Simulation summary

compound; space group; case; theory; remark; result
HfTaFe4; F-43m; V_Hf[0] center, 24-atom cell; mBEEF; doubtful; net spin moment of the cell 28.7 μB
uraninite (uranium dioxide); -; V_U[0] center, 24-atom cell; r²SCAN+SOC; -; "net spin moment of the cell 9.143 μB; largest spin moment on one atom 1.449 μB; largest orbital moment on one atom, in size 0.979 μB"
Cd2HgZn2S5; Cm; neutral Zn vacancy (site 2 of 2), 30-atom cell; DFT-PBEsol; doubtful; "net spin moment of the cell 0.306 μB; largest spin moment on one atom 0.041 μB"
Mg2Cd2ZnTe5; I-4m2; In_Cd center, 25% In; DFT (LDA); doubtful; "net spin moment of the cell 0.000 μB; largest spin moment on one atom 0.000 μB"
LaAuS2; Pbcm; P substituting for S (5-fold site), 1 in 16; DFT-PBEsol; doubtful; "net spin moment of the cell 0.181 μB; largest spin moment on one atom 0.036 μB"
disilicon dinitride oxide (Si2N2O); Cmc21; Ir_Si center, 1 in 24; DFT-r2SCAN; doubtful: the cell isn't fully relaxed; "net spin moment of the cell 1 μB; largest spin moment on one atom 0.433 μB"
γ-nickel orthosilicate; -; Zr_Ni center, 1 in 16; DFT-r2SCAN; -; "net spin moment of the cell 28 μB; largest spin moment on one atom 1.675 μB"
LaO2; Immm; Gd_La center, 1 in 10; TASK; -; "net spin moment of the cell 7 μB; largest spin moment on one atom 6.750 μB"
magnesium cyanamide (MgCN2); R-3m; Ni_Mg center, 1 in 16; PBEsol+SOC; -; "net spin moment of the cell 1.997 μB; largest spin moment on one atom 1.421 μB; largest orbital moment on one atom, in size 0.141 μB"
InGaAlP3; Pm; Pb_Ga center (site 1 of 2), 1 in 4; vdW-DF-cx; doubtful; "net spin moment of the cell 0.237 μB; largest spin moment on one atom 0.048 μB"
Al5As3Se3; Pm; neutral As interstitial, 33-atom cell; DFT-r2SCAN; -; "net spin moment of the cell 1 μB; largest spin moment on one atom 0.286 μB"
CrN; I4/mmm; H substituting for N, 1 in 16; DFT-HSE06; -; "net spin moment of the cell 0.152 μB; largest spin moment on one atom 2.921 μB"
Ga2S2Te; I41md; As_S center, 1 in 12; DFT-PBEsol; doubtful; "net spin moment of the cell 0.317 μB; largest spin moment on one atom 0.053 μB"
Y3CuGeS7; P63; P_S center (site 3 of 3), 1 in 14; r²SCAN+D3(BJ)-ATM; -; "net spin moment of the cell 1 μB; largest spin moment on one atom 0.271 μB"
Zn2CrAl3O8; R-3m; Al_Zn[0] center, 28-atom cell; rev-vdW-DF2+U+SOC; -; "net spin moment of the cell 6.955 μB; largest spin moment on one atom 3.464 μB; largest orbital moment on one atom, in size 0.025 μB"
ZrTaN3; Pnma; Ge_Ta center, 1 in 8; r²SCAN+D3(BJ)-ATM; -; "net spin moment of the cell 0.999 μB; largest spin moment on one atom 0.602 μB"
RbAg3Te2; P-1; Mn_Ag center (next to 7 Ag and 3 Te), 1 in 18; DFT (LDA); doubtful: the moment doesn't fit the electron count, so bands are partly filled on this k-mesh; "net spin moment of the cell 4.25 μB; largest spin moment on one atom 4.042 μB"
MgNi4O8; R-3m; Ag substituting for Ni (site 2 of 2), 1 in 8; DFT-PBEsol; doubtful: the moment doesn't fit the electron count, so bands are partly filled on this k-mesh; "net spin moment of the cell 1.939 μB; largest spin moment on one atom 1.522 μB"
Mn2CoAl; F-43m; Re_Co center, 1 in 8; r²SCAN+rVV10; doubtful; "net spin moment of the cell 62 μB; largest spin moment on one atom 3.672 μB"
double perovskite MgLa2ZrO6; -; Sr_La center, 1 in 8; HLE17; -; "net spin moment of the cell 1.003 μB; largest spin moment on one atom 0.076 μB"
K3CrO8; I-42m; Cs_K center (12-fold site), 1 in 6; DFT-PBEsol; -; "net spin moment of the cell 2 μB; largest spin moment on one atom 0.983 μB"
ordered inverse spinel zinc orthotitanate; -; Ta_Ti center, 1 in 4; DFT-PBEsol; -; "net spin moment of the cell 0.926 μB; largest spin moment on one atom 0.261 μB"
Zn5S3Te2; R3m; Bi substituting for S (site 3 of 3), 1 in 12; DFT (LDA); doubtful: the moment doesn't fit the electron count, so bands are partly filled on this k-mesh; "net spin moment of the cell 0.555 μB; largest spin moment on one atom 0.186 μB"
aluminum vanadate (AlVO4); P2/c; Vac_O[0] center (next to 2 Al and 1 V), 24-atom cell; DFT-r2SCAN; -; "net spin moment of the cell 2 μB; largest spin moment on one atom 0.754 μB"
LuO2; C2/m; Ca substituting for Lu, 1 in 8; SCAN+rVV10; -; "net spin moment of the cell 0.999 μB; largest spin moment on one atom 0.114 μB"
orthorhombic barium disilicide; Pnma; Mn_Si center (site 2 of 3), 1 in 16; PBEsol+SOC; -; "net spin moment of the cell 4.993 μB; largest spin moment on one atom 3.631 μB; largest orbital moment on one atom, in size 0.012 μB"
calcium tungstate (CaWO4); C2/c; Co_W center, 1 in 4; DFT-PBEsol; -; "net spin moment of the cell 1 μB; largest spin moment on one atom 0.491 μB"
ferric arsenate (FeAsO4); P-1; V_O[0] center (site 2 of 4), 36-atom cell; DFT-PBEsol; -; "net spin moment of the cell 0.000 μB; largest spin moment on one atom 3.734 μB"
sodium yttrium oxide (NaYO2); C2/c; V_Na[0] center (site 2 of 2), 32-atom cell; DFT (LDA); -; "net spin moment of the cell 0.999 μB; largest spin moment on one atom 0.184 μB"
FePdNi6; P-6m2; V_Ni[0] center (site 1 of 2), 24-atom cell; BEEF-vdW; doubtful; net spin moment of the cell 19.87 μB
Zn3Ga2Ge3N8; P-4; V_Ga[0] center (site 2 of 2), 32-atom cell; TM; doubtful: the moment doesn't fit the electron count, so bands are partly filled on this k-mesh; "net spin moment of the cell 2.653 μB; largest spin moment on one atom 0.359 μB"
MgAl2Se4; P-42m; P substituting for Se, 1 in 16; v2-sregTM; -; "net spin moment of the cell 0.995 μB; largest spin moment on one atom 0.339 μB"